Computed values

surface reaction CCHO_ads → CCO_ads + H_ads on single-crystal Ru(101̄5) | r2SCAN+rVV10//rev-vdW-DF2 (remark: not checked against measurements) | reaction energy (each species adsorbed separately) 0.08 eV
amorphous HfO₂ surface bearing 6.7 OH groups per nm², reaction APTES → Si(OEt)2(C3H8N)* + OEt* (with further changes of bonds; APTES = (3-aminopropyl)triethoxysilane), 1.19 nm² supercell | ωB97M-V//r2SCAN+rVV10 (remark: not checked against measurements; one patch of a glass that a learned potential made; other bonds change too) | reaction energy (from the separated reactants to the adsorbed products) -2.66 eV
amorphous SiO₂ with 4.1 OH groups per square nanometer, reaction O-H* + (O)2Hf(C5H5)(NMe2)* → (O)3Hf(C5H5)* + HNMe2 (later ligand exchange; following O-H* + HfCp(NMe2)3 → O-Hf(C5H5)(NMe2)2* + HNMe2 and then O-H* + O-Hf(C5H5)(NMe2)2* → (O)2Hf(C5H5)(NMe2)* + HNMe2; the grafted Hf is bonded to two O of the surface), 1.45 nm² surface cell | rev-vdW-DF2//r2SCAN+rVV10 (remark: not checked against measurements; may be largely strain; one patch of a glass that a learned potential made) | reaction energy (to the separated products) 0.30 eV | reaction energy (to the adsorbed products, before desorption) -0.88 eV | desorption energy of the gaseous product 1.18 eV
amorphous Si₃N₄ with surface densities of 4.3 NH₂ and 4.3 NH per nm², reaction N-H* + HfCp(NMe2)3 → N-Hf(C5H5)(NMe2)2* + HNMe2 (HfCp(NMe2)3 = (cyclopentadienyl)tris(dimethylamido)hafnium) at a full inhibitor layer of acetic acid (bound by AcOH + NH2* → C2H3O2* + NH3; 4.3 per nm²), 1.16 nm² supercell | optB88-vdW//r2SCAN+rVV10 (remark: not checked against measurements; a spectator ligand has slipped on or left its metal; its edge-sharing tetrahedra may be unusually reactive; one patch of a glass that a learned potential made; the slab has a lower form) | reaction energy (from the separated reactants to the adsorbed products) 1.03 eV
bare (110) face of molybdenum, reaction MoCl5 → MoCl4* + Cl* at a full inhibitor layer of acetylacetone (enol) (bound by Hacac → C5H7O2* + ½ H2; 3.3 per nm²), 1.54 nm² supercell | rev-vdW-DF2//r2SCAN+rVV10 (remark: not checked against measurements; a product has no bond to the surface, and might desorb) | reaction energy (from the separated reactants to the adsorbed products) -0.88 eV
phosphosilicate glass with one P to eight Si (modelled as Si32P4O74), reaction P-O + H2O → P-OH + H-O of one molecule with one P-O bond, at one 1.56 Å bond picked for a low transition state, with the attacked P bonded to 4 O, and the leaving O to 1 P and 1 Si at an angle of 153° to the bond | r2SCAN on r2SCAN+rVV10 geometries (remark: the same calculation in r2SCAN+rVV10 missed its lab check on reaction energies; the glass is a bond-switching model) | reaction energy (from the free gas and the empty glass, negative if favourable) 0.02 eV
surface step TiI₄* + SiH₃* → TiI₃* + SiH₃I* on the silicon-terminated (111) face of C54 TiSi₂ | optB88-vdW//rev-vdW-DF2 (remark: this method puts whole depositions too far uphill; a pose with a barely broken bond is lower) | reaction energy (each species adsorbed separately) 0.02 eV
elementary step CH₂NH₂* → CHNH₂* + H* at the Al/Rh-terminated (110) surface of RhAl | optB88-vdW//rev-vdW-DF2 (remark: not checked against measurements) | reaction energy (each species adsorbed separately) 0.14 eV
splitting of surface-bound Si₂H₆ into 2 surface-bound SiH₃ fragments on silicon-terminated NbSi₂(101̄2) | optB88-vdW//rev-vdW-DF2 (remark: not checked against measurements) | reaction energy (each species adsorbed separately) -1.01 eV
W–O bond cleavage in adsorbed WO, leaving W* and O*, on tetragonal WSi₂(112) with Si termination | rev-vdW-DF2 (remark: this method puts whole depositions too far uphill; the surface itself rearranges) | reaction energy (each species adsorbed separately) 0.91 eV
amorphous TiO₂ surface bearing 4.1 OH groups per nm², reaction Ru(tmm)(CO)3 → Ru(tmm)(CO)2* + CO (Ru(tmm)(CO)3 = tricarbonyl(trimethylenemethane)ruthenium), 1.46 nm² supercell | HSE06-D3(BJ)//r2SCAN+rVV10 (remark: not checked against measurements; one patch of a glass that a learned potential made) | reaction energy (from the separated reactants to the adsorbed products) 0.32 eV | reaction energy (from the separated reactants to the separated products) 0.64 eV | reaction energy (from the separated reactants to the separated products, with the surface annealed) 0.58 eV | desorption energy of the gaseous product 0.31 eV
amorphous WO3 with 4.1 OH per nm² (a model of tungsten's native oxide), reaction Ru(tmm)(CO)3 → Ru(tmm)(CO)2* + CO (Ru(tmm)(CO)3 = tricarbonyl(trimethylenemethane)ruthenium) at a full inhibitor layer of acetic acid (bound by AcOH + OH* → C2H3O2* + H2O; 3.4 per nm²), 1.46 nm² cell | optB88-vdW//r2SCAN+rVV10 (remark: not checked against measurements; one patch of a glass that a learned potential made) | reaction energy (from the separated reactants to the adsorbed products) 0.30 eV | reaction energy (from the separated reactants to the separated products) 0.68 eV
surface reaction CF₃CHO_ads → CF₃CO_ads + H_ads on single-crystal Rh(211) | RPBE//rev-vdW-DF2 (remark: not checked against measurements) | reaction energy (each species adsorbed separately) -0.13 eV
H₂* + I* → HI* + H* step on the Si-terminated (101̄2) facet of TaSi₂ | r2SCAN+rVV10//rev-vdW-DF2 (remark: not checked against measurements; the surface itself rearranges) | reaction energy (each species adsorbed separately) 0.98 eV
bare Cu(111), reaction RuO4 → RuO3* + O* at a full inhibitor layer of butylphosphonic acid (bound by BuPO3H2 → PC4H10O3* + ½ H2; 5.4 per nm²), less one molecule per cell,, 1.48 nm² cell | r2SCAN+rVV10 (remark: not checked against measurements; the inhibitors move aside, over an unknown barrier; the reference layer relaxed to a lower form) | reaction energy (from the separated reactants to the adsorbed products) -1.80 eV
reaction Ni(CH3NC(CH3)NCH2)* → Ni* + CH3NC(CH3)NCH2* on Ni-terminated δ-Ni2Si(100) (axes b < a < c) | r2SCAN+rVV10//rev-vdW-DF2 (remark: this method puts whole depositions too far uphill) | reaction energy (each species adsorbed separately) 0.10 eV
Si(001)-(2×1), otherwise clean, 1 subsurface Ge atom under the site, reaction Cl* + H* → HCl(g) (recombinative desorption) at the two atoms of one dimer (Si-Cl and Si-H), 2.36 nm² surface cell | r2SCAN+rVV10 (remark: not checked against measurements) | reaction energy (to the separated products) 2.94 eV | reaction energy (to the adsorbed products, before desorption) 2.87 eV | desorption energy of the gaseous product 0.07 eV
SiF₂I* dissociation to SiFI* + F* over the hexagonal MoSi₂(101̄1) surface with Si termination | r2SCAN+rVV10//rev-vdW-DF2 (remark: not checked against measurements; the surface itself rearranges) | reaction energy (each species adsorbed separately) -0.03 eV
Au(111) with 5.2 Cl per nm² on its terrace, etch step *AuCl + *Cl → AuCl2(g) (the Au is an adatom, and takes Cl from the terrace), 1.16 nm² cell | rev-vdW-DF2//r2SCAN+rVV10 (remark: not checked against measurements; its electronic state is in doubt; the open-shell product is less sure) | reaction energy (to the separated products) 1.74 eV | desorption energy of the gaseous product 2.50 eV
elementary step CH₃CH₂CH₂* → CH₃CHCH₂* + H* at the Al/Ir-terminated (110) surface of IrAl | optB88-vdW//rev-vdW-DF2 (remark: not checked against measurements) | reaction energy (each species adsorbed separately) -0.50 eV
Re(0001) with 5.7 Cl per nm² on its terrace, etch step *ReCl4 + *Cl → ReCl5(g) (the Re is an adatom, and takes Cl from the terrace), 1.05 nm² cell | RPBE//r2SCAN+rVV10 (remark: not checked against measurements; a structure isn't fully relaxed) | reaction energy (to the adsorbed products, before desorption) 0.22 eV | reaction energy (to the adsorbed product in its lowest form found) -0.09 eV
elementary step AlH(CH₃)* → Al(CH₃)* + H* at the Al/Co-terminated (110) surface of CoAl | rev-vdW-DF2 (remark: this method puts whole depositions too far uphill) | reaction energy (each species adsorbed separately) -0.12 eV
Co native oxide surface model: wurtzite CoO(0001), 5.7 OH/nm², all bridging, reaction [C2H3O2]* + Ru(tmm)(CO)3 → [C2H3O2]Ru(tmm)(CO)2* + CO (Ru(tmm)(CO)3 = tricarbonyl(trimethylenemethane)ruthenium) at a full inhibitor layer of acetic acid (bound by AcOH + OH* → C2H3O2* + H2O; 5.7 per nm²), 1.40 nm² supercell | optB88-vdW//r2SCAN+rVV10 (remark: not checked against measurements; this method nearly closes the oxide's gap) | reaction energy (from the separated reactants to the adsorbed products) 1.07 eV | reaction energy (from the separated reactants to the separated products) 1.14 eV
Si(001) surface with a 2×1 surface unit cell and H termination, reaction Cl(g) + H* → HCl(g) (abstraction by a radical) at a surface Ge atom next to Ge, 2.36 nm² surface cell | HSE06-D3(BJ)//r2SCAN+rVV10 (remark: not checked against measurements) | reaction energy (from the separated reactants to the separated products) -1.38 eV | reaction energy (from the separated reactants to the adsorbed products, before desorption) -1.64 eV | desorption energy of the gaseous product 0.26 eV
hydrogenated amorphous silicon carbide (SiC:H) with 42% H (modelled as Si40C44H60), reaction Si-Si + HCl → Si-Cl + H-Si of one molecule with one Si-Si bond, at one 2.28 Å bond picked for a low transition state, with the attacked Si bonded to 2 C and 2 Si, and the leaving Si to 3 C and 1 Si at angles of 103°, 112° and 117° to the bond | r2SCAN on r2SCAN+rVV10 geometries (remark: the same calculation in r2SCAN+rVV10 missed its lab check on reaction energies; the glass is a bond-switching model; other bonds change too) | reaction energy (from the free gas and the empty glass, negative if favourable) 1.17 eV
surface reaction NHN_ads → N₂_ads + H_ads on single-crystal W(110) | r2SCAN+rVV10//rev-vdW-DF2 (remark: not checked against measurements) | reaction energy (each species adsorbed separately) -0.54 eV
scission of SiF₃CH₃* into SiF₂CH₃* and F* on the (011) face of PtSi terminated by Si (axes b < a < c) | RPBE//rev-vdW-DF2 (remark: not checked against measurements) | reaction energy (each species adsorbed separately) -0.87 eV
reaction chain-C6* → CCCC* + C2* on Al-terminated γ-TiAl(110), chain-C6: a chain of bare carbon atoms | r2SCAN+rVV10//rev-vdW-DF2 (remark: not checked against measurements; the slab's lower magnetic state isn't used) | reaction energy (each species adsorbed separately) 0.62 eV
amorphous Si2N2O with 1.7 NH2, 3.4 OH and 3.4 NH per nm², reaction NH2* + H2O2 → OOH* + NH3 (surface group's replacement), 1.18 nm² surface cell | ωB97M-V//r2SCAN+rVV10 (remark: not checked against measurements; its edge-sharing tetrahedra may be unusually reactive; one patch of a glass that a learned potential made) | reaction energy (from the separated reactants to the separated products) -0.43 eV | reaction energy (from the separated reactants to the adsorbed products, before desorption) -0.80 eV | desorption energy of the gaseous product 0.37 eV
reaction AlI* → Al* + I* on Al-terminated θ-CuAl2(001) | RPBE//rev-vdW-DF2 (remark: this method puts whole depositions too far uphill) | reaction energy (each species adsorbed separately) -0.20 eV
4H-SiC(0001), with one H on each top Si atom, reaction Si-H* + SiMe3(NMe2) → Si-SiMe3* + HNMe2 (SiMe3(NMe2) = (dimethylamino)trimethylsilane), 0.98 nm² cell | optB88-vdW//r2SCAN+rVV10 (remark: not checked against measurements; on the hexagonally stacked one of this polytype's two terraces) | reaction energy (from the separated reactants to the adsorbed products) 0.33 eV | reaction energy (from the separated reactants to the separated products) 0.73 eV | desorption energy of the gaseous product 0.40 eV
otherwise H-covered Si(001)-2×1, strained by +3.0% in its plane, reaction Cl* + H* → HCl(g) (recombinative desorption) with one atom from each of two neighbouring top atoms that aren't dimerised (SiH-Cl and SiH-H), 2.51 nm² cell | HSE06-D3(BJ)//r2SCAN+rVV10 (remark: not checked against measurements) | reaction energy (to the separated products) 0.99 eV | reaction energy (to the adsorbed products, before desorption) 0.83 eV | desorption energy of the gaseous product 0.16 eV